Ag5Cu3 (P4/mmm) | LDA | density of states within about 0.2 eV of the Fermi level 0.281 states/eV per atom
Sc6Al2NO (Fm-3m, #225) | HSEsol | density of states within about 0.2 eV of the Fermi level 0.447 states/eV per atom | shear modulus (Hill average) 93.62 GPa | Young's modulus (Hill average) 222.5 GPa | elastic constant C11 241.7 GPa | elastic constant C12 57.68 GPa | elastic constant C44 94.70 GPa
Sc3RhAl3Si2 (P-62m, #189) | HSE06 | density of states within about 0.2 eV of the Fermi level 0.249 states/eV per atom
1T-ZrTe2 (P-3m1), +1% uniaxial strain along [11-20] | HSEsol | density of states within about 0.2 eV of the Fermi level 0.142 states/eV per atom
MgYSc2O (P4/mmm, #123) | vdW-DF-cx | density of states within about 0.2 eV of the Fermi level 0.669 states/eV per atom
SnSi7 (P3m1) | r2SCAN | density of states within about 0.2 eV of the Fermi level 0.064 states/eV per atom
Hf2VC2 (R-3m, #166) | r2SCAN | density of states within about 0.2 eV of the Fermi level 0.629 states/eV per atom | Drude plasma energy (mean over directions) 3.947 eV | Drude plasma energy (in the basal plane) 4.109 eV | Drude plasma energy (along c) 3.601 eV | resistivity times mean free path, ρλ (mean over directions) 11.78 10⁻¹⁶ Ω m² | resistivity times mean free path, ρλ (in the basal plane) 10.28 10⁻¹⁶ Ω m²
ScCoNiB2 (I-4m2, #119), constrained to the YCoNiB2 lattice | HSE06 | density of states within about 0.2 eV of the Fermi level 0.271 states/eV per atom